Within HSE06, Hg on Hf's site in monoclinic HfO2 (P21/c) (charge -1, spin 1/2, about C1 symmetry, nucleus: Hg with 6 O at 2.12 to 2.40 Å, part of the defect, 2.21 Å from the atom with the most spin) (remark: the isotropic part lacks core polarization) is found to have a smallest principal ¹⁹⁹Hg hyperfine interaction constant by absolute value of -1608 MHz, an intermediate-magnitude principal value of the ¹⁹⁹Hg hyperfine tensor of -1676 MHz and a largest-magnitude principal value of the ¹⁹⁹Hg hyperfine tensor of -1991 MHz.